Computed values

* the gas-phase dissociative ionization e⁻ + Mo(CF3)Cl5 → Mo(CF3)Cl4⁺ (rearranged) + Cl + 2 e⁻: r2SCAN-D4//ωB97X-D3(BJ) (remark: not checked against measurements) thermodynamic threshold energy at 0 K 10.24 eV
* individual W adatom on Cu(100) at +3% (tensile) in-plane biaxial strain: PBEsol (remark: the same calculation in r2SCAN+rVV10 missed its lab check on metal adatoms; the adatom is metastable, as it's lower once it enters or rearranges the surface; functionals disagree on its spin) Ead, free-atom reference (negative for exothermic adsorption) -4.326 eV
* the reaction TaBr5* + Si* → TaBr4* + SiBr* on Si-terminated TaSi2(10-12): r2SCAN+rVV10//rev-vdW-DF2 (remark: this method puts whole depositions too far uphill) ΔE of reaction with adsorbates at infinite separation -0.77 eV
* gas-phase dissociative ionization e⁻ + BF3(py) → BF2(py) + F⁺ + 2 e⁻, py: pyridine: r2SCAN-D4//ωB97X-D3(BJ) (remark: not checked against measurements) thermodynamic threshold energy at 0 K 23.16 eV